Simulation summary

Crystal	Case	Functional	Remark	Zn 1s XPS binding energy shift (initial-state approximation) referenced to the mean of all Zn sites in the defect-free film [eV]	Initial-state contribution to the Zn 1s binding energy shift, referenced to the same atom with no defect present [eV]
amorphous InGaZnO₄ generated with a cooling rate of 270 K/ps	Zn atom (bonded to 4 O; 2.78 Å from the defect) at an O vacancy (charge +2; the missing O was bonded to 2 In and 1 Zn; nearest metals Zn at 2.0 Å, In at 2.5 Å, In at 2.6 Å, Zn at 2.8 Å and Zn at 3.0 Å)	r2SCAN meta-GGA	not checked against measurements; a learned potential made the glass; includes a lasting rearrangement of the glass; without the cell's charged background, about 0.2 eV higher per unit of positive charge; with the core hole its sign may differ	0.16	0.07
amorphous In-Ga-Zn oxide (In:Ga:Zn = 1:3:2)	Zn atom (bonded to 4 O; to 5 O without the defect; 3.65 Å from the defect) at an O vacancy (charge 0; the missing O was bonded to 2 Ga and 1 Zn; nearest metals Ga at 1.5 Å, Ga at 1.8 Å, Zn at 2.7 Å, Ga at 3.4 Å and Zn at 3.5 Å)	r2SCAN meta-GGA	not checked against measurements; a learned potential made the glass; with the core hole its sign may differ	0.29	0.26
a-Ga-Zn-O (cation ratio Ga:Zn = 1:1)	Zn atom (bonded to 4 O; 3.19 Å from the defect) at interstitial H (charge +1; as a hydroxyl; nearest metals Zn at 2.4 Å, Zn at 2.4 Å, Zn at 2.5 Å, Ga at 2.6 Å and Ga at 2.7 Å)	r2SCAN meta-GGA	not checked against measurements; a learned potential made the glass; includes a lasting rearrangement of the glass; without the cell's charged background, about 0.2 eV higher per unit of positive charge; with the core hole its sign may differ	-0.11	0.04
amorphous 5:1:6 indium-gallium-zinc oxide	Zn atom (bonded to 4 O; to 5 O without the defect; 3.91 Å from the defect) at interstitial H (charge +1; as a hydroxyl; nearest metals Zn at 2.5 Å, Zn at 2.6 Å, In at 2.7 Å, In at 3.0 Å and Zn at 3.3 Å)	r2SCAN meta-GGA	not checked against measurements; a learned potential made the glass; without the cell's charged background, about 0.2 eV higher per unit of positive charge; with the core hole its sign may differ	0.35	0.05
a-Ga-Zn-O (cation ratio Ga:Zn = 5:1)	Zn atom (neighbours O at 2.01, 2.01 and 2.15 Å; H at 1.68 Å; nearest metal Ga at 3.06 Å; 1.68 Å from the defect) at interstitial H (charge -1; as H on metal; nearest metals Zn at 1.7 Å, Ga at 1.7 Å, Zn at 3.1 Å, Ga at 3.2 Å and Zn at 3.2 Å)	r2SCAN meta-GGA	not checked against measurements; a learned potential made the glass; usually not the lowest form at this charge; includes a lasting rearrangement of the glass; without the cell's charged background, about 0.2 eV higher per unit of positive charge; with the core hole its sign may differ	0.82	0.26
amorphous In-Ga-Zn oxide (In:Ga:Zn = 1:1:4)	Zn atom (bonded to 5 O; 3.32 Å from the defect) at interstitial H (charge +1; as a hydroxyl; nearest metals Zn at 2.3 Å, Ga at 2.4 Å, Ga at 2.7 Å, Zn at 2.8 Å and Zn at 3.2 Å)	r2SCAN meta-GGA	not checked against measurements; a learned potential made the glass; includes a lasting rearrangement of the glass; without the cell's charged background, about 0.2 eV higher per unit of positive charge; with the core hole its sign may differ	-0.18	-0.05
a-In-Zn-O (cation ratio In:Zn = 1:1)	Zn atom (bonded to 3 O and 1 H; to 5 O without the defect; 1.76 Å from the defect) at an O vacancy holding one H (charge +1; as H on metal; the missing O was bonded to 1 In and 3 Zn; nearest metals Zn at 1.9 Å, Zn at 2.0 Å, Zn at 2.1 Å, Zn at 2.7 Å and In at 3.0 Å)	r2SCAN meta-GGA	not checked against measurements; a learned potential made the glass; includes a lasting rearrangement of the glass; without the cell's charged background, about 0.2 eV higher per unit of positive charge; with the core hole its sign may differ	0.63	0.51
a-In-Zn-O (cation ratio In:Zn = 1:5)	Zn atom (bonded to 5 O; to 4 O without the defect; 2.73 Å from the defect) at interstitial H (charge -1; as H on metal; nearest metals Zn at 1.7 Å, Zn at 1.9 Å, In at 2.5 Å, Zn at 2.6 Å and Zn at 2.7 Å)	r2SCAN meta-GGA	not checked against measurements; a learned potential made the glass; usually not the lowest form at this charge; without the cell's charged background, about 0.2 eV higher per unit of positive charge; with the core hole its sign may differ	-0.03	-0.29
amorphous 1:1:2 indium-gallium-zinc oxide	Zn atom (bonded to 4 O; 3.96 Å from the defect) at an O vacancy holding two H (charge +2; as one H on metal and a hydroxyl; the missing O was bonded to 3 In and 1 Zn; nearest metals Zn at 1.9 Å, In at 2.0 Å, In at 2.3 Å, In at 2.9 Å and Zn at 3.7 Å)	r2SCAN meta-GGA	not checked against measurements; a learned potential made the glass; without the cell's charged background, about 0.2 eV higher per unit of positive charge; with the core hole its sign may differ	0.22	0.17
a-In-Zn-O (cation ratio In:Zn = 1:3)	Zn atom (bonded to 4 O; 2.92 Å from the defect) at an O vacancy (charge +2; the missing O was bonded to 3 In and 1 Zn; nearest metals In at 2.0 Å, In at 2.2 Å, In at 2.6 Å, Zn at 2.8 Å and Zn at 2.9 Å)	r2SCAN meta-GGA	not checked against measurements; a learned potential made the glass; includes a lasting rearrangement of the glass; without the cell's charged background, about 0.2 eV higher per unit of positive charge; with the core hole its sign may differ	0.19	0.03
amorphous 1:3:6 indium-gallium-zinc oxide	Zn atom (bonded to 5 O; 3.78 Å from the defect) at an O vacancy (charge 0; the missing O was bonded to 1 In, 1 Ga and 2 Zn; nearest metals Ga at 1.7 Å, Zn at 1.7 Å, Zn at 1.9 Å, In at 2.8 Å and Ga at 3.5 Å)	r2SCAN meta-GGA	not checked against measurements; a learned potential made the glass; with the core hole its sign may differ	-0.16	-0.08
amorphous 4:1:1 indium-gallium-zinc oxide	Zn atom (bonded to 4 O; 3.00 Å from the defect) at an O vacancy holding one H (charge +1; as H on metal; the missing O was bonded to 3 In and 1 Ga; nearest metals In at 2.1 Å, Ga at 2.2 Å, In at 2.3 Å, In at 2.7 Å and Zn at 3.0 Å)	r2SCAN meta-GGA	not checked against measurements; a learned potential made the glass; without the cell's charged background, about 0.2 eV higher per unit of positive charge; with the core hole its sign may differ	0.29	0.12